Computed values

When a neutral Se vacancy in TlPt2Se3 (P-3m1) (Se-rich) is calculated with r²SCAN+rVV10, the defect formation enthalpy ΔH$_f$ is 2.83 eV.

We ran r2SCAN on a neutral O vacancy in La2CoIrO6 (P21/c) (O-rich) and found that its defect formation enthalpy ΔH$_f$ is 3.81 eV.

We ran r²SCAN+rVV10 on a neutral S vacancy in PbIn2S4 (Pnma) (S-rich) and found that its defect formation enthalpy ΔH$_f$ is 2.22 eV.

We ran r2SCAN on a neutral Se vacancy in Bi3AsSe3 (R3m) (Se-rich) and found that its defect formation enthalpy ΔH$_f$ is 1.84 eV.

We ran r2SCAN on a neutral N vacancy in CeIrSiN (P4/nmm) (μ_N at the N-rich limit) and found that its defect formation enthalpy ΔH$_f$ is 2.79 eV.

We ran r²SCAN+D4 on a neutral Se vacancy in GaSe$_2$ (P$\bar{1}$) (μ_Se at the Se-rich limit) and found that its defect formation enthalpy ΔH$_f$ is 0.87 eV.

When a neutral Cu vacancy in Cu$_9$Ag (Pmmm) (μ_Cu at the Cu-rich limit) is calculated with r2SCAN, the defect formation enthalpy ΔH$_f$ is 0.75 eV.

We ran r²SCAN+rVV10 on a neutral Cd vacancy in CdZn$_4$Te$_4$Se (Imm2) (μ_Cd at the Cd-rich limit) and found that its defect formation enthalpy ΔH$_f$ is 2.71 eV.

When a neutral B vacancy in Sr3B2S6 (C2/c) (B-rich) is calculated with r2SCAN, the defect formation enthalpy ΔH$_f$ is 2.97 eV.

When a neutral O vacancy in PbBiO(AsO$_4$) (C2/m) (μ_O at the O-rich limit) is calculated with r2SCAN, the defect formation enthalpy ΔH$_f$ is 2.20 eV.

When a neutral O vacancy in BaCd$_2$O$_3$ (Pmmn) (μ_O at the O-rich limit) is calculated with r2SCAN, the defect formation enthalpy ΔH$_f$ is 3.26 eV.

We ran r²SCAN+rVV10 on a neutral S vacancy in alpha-SnS (Pnma) (μ_S at the S-rich limit) and found that its defect formation enthalpy ΔH$_f$ is 2.49 eV.

We ran r2SCAN on a neutral Co vacancy in CoAl$_4$ (Cmmm) (μ_Co at the Co-rich limit) and found that its defect formation enthalpy ΔH$_f$ is 2.11 eV.

When a neutral Te vacancy in Sm$_5$Bi$_4$Te (I4/m) (μ_Te at the Te-rich limit) is calculated with r²SCAN+rVV10, the defect formation enthalpy ΔH$_f$ is 4.62 eV.

We ran r2SCAN on a neutral Al vacancy in Fe$_9$Al$_{15}$O$_{32}$ (C2/m) (μ_Al at the Al-rich limit) and found that its defect formation enthalpy ΔH$_f$ is 3.72 eV.

We ran r2SCAN on a neutral La vacancy in LaRh$_3$Ga$_2$ (P6/mmm) (μ_La at the La-rich limit) and found that its defect formation enthalpy ΔH$_f$ is 4.30 eV.

We ran r2SCAN on a neutral N vacancy in MgTi$_5$N$_6$ (C2/m) (μ_N at the N-rich limit) and found that its defect formation enthalpy ΔH$_f$ is 3.40 eV.

We ran r²SCAN+U on a neutral O vacancy in NiGaCrO4 (P4122) (O-rich) and found that its defect formation enthalpy ΔH$_f$ is 5.03 eV.

We ran r2SCAN on a neutral O vacancy in Sr$_2$NiIrO$_6$ (I4/m) (μ_O at the O-rich limit) and found that its defect formation enthalpy ΔH$_f$ is 2.96 eV.

We ran r2SCAN on a neutral Ag vacancy in Ag$_2$CdGeTe$_2$Se$_2$ (C2) (μ_Ag at the Ag-rich limit) and found that its defect formation enthalpy ΔH$_f$ is 0.40 eV.

When a neutral O vacancy in ScGaO3 (P63cm) (O-rich) is calculated with HSE06, the defect formation enthalpy ΔH$_f$ is 4.60 eV.

When a neutral In vacancy in ScInS$_3$ (Cmc2$_1$) (μ_In at the In-rich limit) is calculated with r2SCAN, the defect formation enthalpy ΔH$_f$ is 4.57 eV.

We ran r2SCAN on a neutral Cu vacancy in KHo$_2$CuSe$_4$ (Cmcm) (μ_Cu at the Cu-rich limit) and found that its defect formation enthalpy ΔH$_f$ is 0.64 eV.

We ran r2SCAN on a neutral N vacancy in Zr$_2$N (P4$_2$/mnm) (μ_N at the N-rich limit) and found that its defect formation enthalpy ΔH$_f$ is 4.28 eV.